{"formula": "α-cristobalite SiO2(101) with 4.9 single silanols per nm²", "case": "C atom (in a molecule with no bond to the surface; bonded to 2 H, N and C; one of 8 alike) of intact adsorbed Hf(NEt2)4, coverage 0.61 per nm²", "xc": "PBEsol ΔSCF on r²SCAN+rVV10 geometries", "remark": "its lab check passed, but had no case like this; at best metastable, as a reacted form is lower", "carbon 1s ionisation energy referred to the adsorbate-free surface's vacuum level after calibration against a single measured line [eV]": 290.99}
{"formula": "an extra La atom in amorphous La2O3", "case": "charge +3, mean over cells", "xc": "HSE06 on r²SCAN geometries", "remark": "not checked against measurements; a learned potential made the glass; a saddle is unconfirmed; may be too low, as a lower state was found; a lower path may be missing", "energy barrier to migrate 10 Å from the most stable site [eV]": 5.84}
{"formula": "yttrium-doped tetragonal ZrO₂ (space group P42/nmc) with Y on 12.5% of its cation sites and compensating vacancies on 3.12% of its O sites", "case": "clamped to the polar phase's (001) plane at +2% biaxial strain, in its own lowest orientation, one quasi-random Zr28Y4O62 cell", "xc": "DFT (r2SCAN)", "remark": "not checked against measurements; the tetragonal cell is distorted, and is tetragonal only on average", "average high-frequency dielectric constant ε∞": 4.79}
{"formula": "gaseous SnMe2Et", "case": "name: ethyldimethyltin", "xc": "ωB97M-V//ωB97X-D3(BJ)", "remark": "not checked against measurements", "IP_vert [eV]": 7.12, "ionization energy (adiabatic) [eV]": 6.23, "EA_v [eV]": 0.93, "AEA [eV]": 1.58, "vertical detachment energy (VDE) of the anion [eV]": 1.98}
{"formula": "a-InGaZnO₄ obtained at a quenching rate of 3 K ps⁻¹", "case": "In atom (neighbours O at 2.04, 2.11, 2.13, 2.15 and 2.18 Å; nearest metal Zn at 2.91 Å; 3.06 Å from the defect) at interstitial H (charge 0; as H on metal; nearest metals Zn at 1.7 Å, Zn at 1.7 Å, Ga at 2.8 Å, In at 3.1 Å and In at 3.2 Å)", "xc": "LAK on r²SCAN geometries", "remark": "a learned potential made the glass; the structure isn't a minimum in HSE06; the isotropic part lacks core polarization; this form is never the stable one in HSE06", "¹¹⁵In hyperfine tensor average (Axx + Ayy + Azz)/3 [MHz]": -54.3, "weakest principal hyperfine coupling to the indium-115 nucleus [MHz]": -52.9, "¹¹⁵In HFCC (intermediate-magnitude principal component) [MHz]": -53.7, "strongest principal hyperfine coupling to the indium-115 nucleus [MHz]": -56.3}
{"formula": "the gas-phase reaction Si(CH3)3(OCH(CH2N(CH3)2)(CH3)) → CH3CHCHN(CH3)CH3 + Si(CH3)3(OH)", "xc": "ωB97M-V//PBE0-D3(BJ)", "remark": "this method missed its lab check on main-group barriers", "Eyring activation enthalpy at 298 K (single step) [kJ mol⁻¹]": 262.3}
{"formula": "AlI₄_ads → AlI₃_ads + I_ads on aluminum-terminated Al₃Ta(110)", "xc": "harmonic transition-state theory on r²SCAN+rVV10//rev-vdW-DF2", "remark": "the same calculation in rev-vdW-DF2 missed its lab check on barriers", "log10 of the reverse reaction rate per site in s⁻¹ at unit coverages and 300 °C": 4.5}
{"formula": "gas-phase reaction GaMe2(tBu) → GaHMe2 + Me2C=CH2", "xc": "ωB97M-V//PBE0-D3(BJ)", "remark": "not checked against measurements", "enthalpy of reaction at 298 K [kJ mol⁻¹]": 81.8, "Gibbs free energy of reaction at 298 K and 1 bar [kJ mol⁻¹]": 36, "Gibbs free energy of reaction at 500 K and 1 bar [kJ mol⁻¹]": 4, "Gibbs free energy of reaction at 700 K and 1 bar [kJ mol⁻¹]": -28}
{"formula": "TaNI₂* dissociation into TaI₂* and N* on the N-terminated ε-TaN(101̄1) surface", "xc": "harmonic transition-state theory on optB88-vdW//rev-vdW-DF2", "remark": "the same calculation in rev-vdW-DF2 missed its lab check on barriers", "log10 of the forward rate coefficient in s⁻¹ at 200 °C": -3.0, "log10 of the forward rate coefficient in s⁻¹ at 300 °C": -0.2, "log10 of the forward rate coefficient in s⁻¹ at 400 °C": 1.7, "log10 of the reverse reaction rate per site in s⁻¹ at unit coverages and 300 °C": 8.9}
{"formula": "polar o-HfO₂ with 6.25% of the cations replaced by Sn", "case": "(001) film at +2% biaxial strain, one quasi-random Hf30Sn2O64 cell", "xc": "DFT-PBEsol", "remark": "not checked against measurements", "computed E_gap (counting any defect levels) [eV]": 3.71}
{"formula": "aqueous half-reaction [Co(HO2)(H2O2)(O2)(H2O)3] + e⁻ ⇌ [Co(HO2)3(H2O)3]⁻", "case": "ligand, in any protonation state: peroxide", "xc": "ωB97M-V/SMD//B3LYP-D4 with 12 explicit outer waters", "remark": "the method's mean absolute error on like measurements is 0.19 V; a ligand is largely a radical, so the oxidation state is only formal", "standard-state reduction potential referenced to SHE [V]": 0.74}
{"formula": "H₂S adsorbed on the chlorine-terminated Si₀.₅Ge₀.₅(100) surface with a (2×1) dimer reconstruction and a single Cl on each dimer atom", "case": "coverage 0.82 per nm², intact", "xc": "RPBE-D3//r²SCAN+rVV10", "remark": "not checked against measurements; one random arrangement of the alloy", "ΔE_ads (negative means binding) [eV]": -0.16}